According to LDA, AlGaSn<sub>2</sub>Te<sub>2</sub> (P2/m) (remark: doubtful: it includes the strain energy of another functional's geometry) has a ΔE<sub>mix</sub> vs. R-3m GaSnTe and R-3m AlSnTe of -2.478 meV/atom.